Computed values

## a-SiO2 with 4.1 F/nm², etch step (*O)SiF3 + F(g) → *O• + SiF4(g) (F• breaking the last Si-O back bond, from the Si side; once the site has reacted with 1 HF), initial Si site coordination: 3 F at 1.56/1.56/1.57 Å + 1 O at 1.60 Å, A_cell = 1.45 nm²
RPBE//r2SCAN+rVV10 results
remark: r2SCAN+rVV10 missed its lab check on barriers; one patch of a glass that a learned potential made; one site of one small amorphous model; semilocal DFT tends to lower or remove radicals' barriers; the surface is metastable, as it has a lower form
activation barrier (from the adsorbed state): 0.00 eV
transition-state energy (relative to the separated reactants): -0.16 eV
reverse barrier (from the adsorbed products): 0.78 eV
overall barrier (largest rise from any state to a later one, desorption included): 0.00 eV

## β-Si3N4(0001) surface with 6.0 NH2/nm² and 6.0 NH/nm², reaction N-H* + Al(iBu)3 → N-Al(iBu)2* + isobutane (first ligand exchange), 1.50 nm² supercell
rev-vdW-DF2//r2SCAN+rVV10 results
remark: r2SCAN+rVV10 missed its lab check on barriers
activation barrier (from the adsorbed state): 1.23 eV
transition-state energy (relative to the separated reactants): -0.36 eV
reverse barrier (from the adsorbed products): 1.38 eV
overall barrier (largest rise from any state to a later one, desorption included): 1.23 eV

## Ge(111), with one H on each top Ge atom, etch step (*Ge)SiF3 → *GeF + SiF2(g) (SiF2 leaving), 1.25 nm² cell
rev-vdW-DF2//r2SCAN+rVV10 results
remark: r2SCAN+rVV10 missed its lab check on barriers; the saddle may be that of another motion
activation barrier: 2.47 eV
reverse barrier (from the adsorbed products): 0.12 eV
overall barrier (largest rise from any state to a later one, desorption included): 2.68 eV

## Si(100)-(2×1), with one NH2 and one H on each dimer, and every NH2 on the same side of the row, etch step (*Si)2(*SiH)Si(NH2) + HF(g) + HF(g) → (*Si)2(*SiH)SiF + HF(g) + NH3(g) (HF replacing NH2, with a second HF as the proton's relay), 1.18 nm² cell
HSE06-D3(BJ)//r2SCAN+rVV10 with a ωB97M-V cluster correction results
remark: r2SCAN+rVV10 missed its lab check on barriers; a higher saddle may lie on the way; the saddle covers only a later part of the step
activation barrier (from the adsorbed state): 0.36 eV
transition-state energy (relative to the separated reactants): -1.16 eV
overall barrier (largest rise from any state to a later one, desorption included): 0.71 eV